Calculated properties

We ran r2SCAN on Cu₂Mn₃Te₄ (space group Pbcn) and found that its E_f is -0.4 eV/atom. We ran r2SCAN on TiGa2Sn2 (space group P4/mmm) and found that its magnetic moment is 0.0 Bohr magnetons per atom. When FeRu₃ (space group P-6m2) (double counting: fixed, bands: pbesol, kelvin: 600) is calculated with PBEsol+DMFT at 600 K with a fixed double counting, the magnetic-ion contribution to the states at the poorer edge of the DMFT gap (0 if there is no gap or a wide band sets it) is 0.00 %. When IrSiO4 (space group P21) is calculated with r2SCAN, the average volume per atom is 11 Å³/atom.